compound, case, functional, remark, result
"H-capped germanium (100)-(2×1) surface, one H on each atom of the dimers", "reaction MoF6 → MoF5* + F*, 1.28 nm² cell", rev-vdW-DF2//r2SCAN+rVV10, not checked against measurements, adsorbed-product state energy with respect to the isolated reactants 1.07 eV
a-HfO2 (6.7 OH/nm²) bearing O-MoH(C5H5)2* formed by O-H* + Cp2MoH2 → O-MoH(C5H5)2* + H2, "H2 adsorbed, 1.19 nm² cell", transition-state theory on rev-vdW-DF2//r2SCAN+rVV10, not checked against measurements; one patch of a glass that a learned potential made; the reference surface relaxed to a lower form, decadic logarithm of the molecular desorption rate constant in s⁻¹ at 450 °C 13.2
bare Cu(111) surface, "bis(acetylacetonato)dioxomolybdenum adsorbed, 1.48 nm² cell", optB88-vdW//r2SCAN+rVV10, not checked against measurements, molecular adsorption energy (negative if bound) -1.62 eV
"native oxide of Co metal (wurtzite CoO(0001) model, 5.7 bridging OH groups per nm²)", "H2O adsorbed on a full inhibitor layer of ethanol (bound by EtOH + OH* → C2H5O* + H2O; 5.7 per nm²), 1.40 nm² cell", r2SCAN+rVV10, this method missed its lab check on layers' densities and losses; includes a rearrangement of the surface; the reference surface relaxed to a lower form, molecular adsorption energy (negative if bound) -0.82 eV
bare TiN(100), "reaction [C6H6N]* + TiBr4 → Br* + [C6H6N]TiBr3 at a full inhibitor layer of aniline (bound by aniline → C6H6N* + ½ H2; 4.5 per nm²), 1.78 nm² cell", optB88-vdW//r2SCAN+rVV10, not checked against measurements; other bonds change too, "adsorbed-product state energy with respect to the isolated reactants 0.27 eV; overall reaction energy, separated reactants to separated products 1.28 eV"
bare Ru(0001) surface, "reaction Ta(NtBu)(NMe2)3 → C10H26N4Ta* + H* (by C-H scission; Ta(NtBu)(NMe2)3 = (tert-butylimido)tris(dimethylamido)tantalum) at a full inhibitor layer of butanethiol (bound by BuSH → C4H9S* + ½ H2; 5.7 per nm²), less one molecule per cell,, 1.57 nm² cell", rev-vdW-DF2//r2SCAN+rVV10, not checked against measurements; an unconfirmed saddle, "ETS relative to the separated reactants 1.93 eV; energy barrier with respect to the adsorbed state 2.59 eV; change in transition-state energy due to the inhibitor (inhibited − uninhibited, most favorable site on each) 4.71 eV"
"model SiOCH: methylated a-SiO2, 2.8 Si-CH3 nm⁻², 1.4 OH nm⁻²", "reaction C4H11O3Si* + H2 → Si(nBu)(OH)3 + H* at a full inhibitor layer of butyltrihydroxysilane (bound by Si(nBu)(OH)3 → SiC4H11O3* + H*; 2.8 per nm²), 1.45 nm² cell", r2SCAN+rVV10, one patch of a glass that a learned potential made; the slab may have a lower form, "r(H–Si) for the bond formed, product structure 1.48 Å"
bare W(110) surface, "reaction [C4H9S]* + MoCl5 → Cl* + [C4H9S]MoCl4 at a full inhibitor layer of butanethiol (bound by BuSH → C4H9S* + ½ H2; 6.1 per nm²), less one molecule per cell,, 1.48 nm² cell, gas at 10 Pa", transition-state theory on rev-vdW-DF2//r2SCAN+rVV10, "not checked against measurements; from a constrained structure, not a true saddle; the adsorbed precursor is ionized, so this holds only at about one per cell; the reference layer relaxed to a lower form; the top may be a constrained point on the way into the layer; with estimated vibrations", log10 of the forward rate constant from the adsorbed state (s⁻¹) at 400 °C 2.7
"Cl-capped silicon (100)-(2×1) surface, one Cl on each atom of the dimers", "reaction RuCp2 → Ru(C5H5)* + C5H5* (opening one of the surface's Si-Si bonds; RuCp2 = bis(cyclopentadienyl)ruthenium), 1.18 nm² cell", HSE06-D3(BJ)//r2SCAN+rVV10, not checked against measurements, adsorbed-product state energy with respect to the isolated reactants 2.90 eV
amorphous Al2O3 with 7.2×10¹⁴ OH/cm², "reaction acetone → acetone* (bound by its C and its O, with one of the surface's OH pulled off it and onto the C in the product's settled form), 1.11 nm² cell", ωB97M-V//r2SCAN+rVV10, not checked against measurements; one patch of a glass that a learned potential made; the slab has a lower form, "ΔE_rxn (separated reactants → adsorbed products, surface annealed) -0.83 eV"
hydroxyl-covered wurtzite ZnO(0001) (bridging OH coverage 5.6 nm⁻²), "reaction [C6H6N]* + MoO2Cl2 → Cl* + [C6H6N]MoO2Cl at a full inhibitor layer of aniline (bound by aniline + OH* → C6H6N* + H2O; 4.9 per nm²), 1.44 nm² cell", HSE06-D3(BJ)//r2SCAN+rVV10, not checked against measurements; in the adsorbed product the ligand only bridges to the surface; other bonds change too; the polar slab has an unscreened field, adsorbed-product state energy with respect to the isolated reactants -0.47 eV
bare Pt(111) surface, "reaction C2H3O2* + H2O → AcOH + OH* at a full inhibitor layer of acetic acid (bound by AcOH → C2H3O2* + ½ H2; 7.2 per nm²), 1.67 nm² cell, gas at 10 Pa", transition-state theory on rev-vdW-DF2//r2SCAN+rVV10, r2SCAN+rVV10 missed its lab check on layers' densities and losses, Arrhenius-form activation energy for release of the gaseous product from the surface at 250 °C 1.00 eV; log10 k in s⁻¹ for the product desorption step at 250 °C 7.4